Calculations on an Al atom (in CH6AlN2; bonded to N and C, and to 2 N of the surface) of the adsorbed product of the step N-AlMe2* + N2H4 → N-AlMe(NHNH2)* + CH4 (earlier: AlMe3 monomer binds at N-H and loses Me as CH4) on AlN(101̄0) with one NH₂ on each surface Al atom and one H on each surface N atom (at a coverage of 1.08/nm²) with r2SCAN ΔSCF on r2SCAN+rVV10 geometries (remark: its lab check passed, but had no case like this; the product may have lower forms) yield a core-level Al 2p3/2 binding-energy shift (relative to the substrate's own line) of -0.14 eV, an initial-state part of the Al 2p3/2 shift (relative to the substrate's own line) of -0.52 eV and a final-state (screening) part of the Al 2p3/2 shift (relative to the substrate's own line) of 0.38 eV. Calculations on a surface Al atom (bonded to 3 O, and to C of the adsorbate; 0.4 Å above the adsorbate-free surface's top heavy atom) beside intact adsorbed AlMeCl2 on clean α-Al₂O₃(0001) (at a coverage of 0.73/nm²) with PBEsol ΔSCF on r2SCAN+rVV10 geometries (remark: its lab check passed, but had no case like this) yield a core-level Al 2p3/2 binding-energy shift (relative to the substrate's own line) of 0.44 eV.